Computed values

When the (11-20) surface of Sc2Al (P63/mmc) (7.3 Å film) is calculated with DFT (LDA), the DOS within ~0.2 eV of E_F is 1.362 states/eV per atom.
When the (11-20) surface of Ge5SiC2 (P3m1) (5.4 Å film) is calculated with DFT-PBEsol, the DOS within ~0.2 eV of E_F is 0.425 states/eV per atom.
We ran DFT (LDA) on the (100) facet of vanadium(IV) oxide(R) (4.6 Å thick layer) and found that its DOS within ~0.2 eV of E_F is 0.427 states/eV per atom, its spin polarisation near the Fermi level is 97.70 % and its largest local spin magnetic moment μ_spin is 1.139 μB.
We ran DFT-PBEsol on the (110) surface of β-Sn (I41/amd) (10.5 Å film) (remark: doubtful) and found that its DOS within ~0.2 eV of E_F is 0.648 states/eV per atom.
We ran WC on a (001) surface slab of aluminium (Al) (about 10 Å thick, with silver in place of the outermost aluminum) (remark: doubtful) and found that its DOS within ~0.2 eV of E_F is 0.469 states/eV per atom.
We ran DFT-PBE on a (110) surface slab of indium metal (In) (about 15 Å thick, with tin in place of the outermost indium) (remark: doubtful) and found that its DOS within ~0.2 eV of E_F is 0.612 states/eV per atom.
When the (001) facet of tetragonal Ba2IrO4 (I4/mmm) (6.5 Å thick layer) is calculated with DFT (LDA), the DOS within ~0.2 eV of E_F is 0.492 states/eV per atom.
We ran r2SCAN+rVV10 on B2 MgSc (Pm-3m) and found that its DOS within ~0.2 eV of E_F is 1.063 states/eV per atom and its average v_F is 3.627 10⁵ m/s.
When Pd2InSb (Pmn21) is calculated with DFT-r2SCAN, the DOS within ~0.2 eV of E_F is 0.251 states/eV per atom.
When LaNi2B2C (I4/mmm) is calculated with DFT-PBE, the DOS within ~0.2 eV of E_F is 0.385 states/eV per atom.
We ran DFT-PBE on the (11-20) surface of ZrNbN2 (P-6m2) (4.6 Å film) and found that its DOS within ~0.2 eV of E_F is 0.777 states/eV per atom.
When monoclinic TaPtAs2Br2 (Pm) is calculated with DFT-PBE, the DOS within ~0.2 eV of E_F is 0.370 states/eV per atom.